Q: What does DFT-r2SCAN give for Cu$_{8}$AuSe$_{6}$ (R-3, rhombohedral)?
A: The formation energy from the elements is -0.10 eV/atom.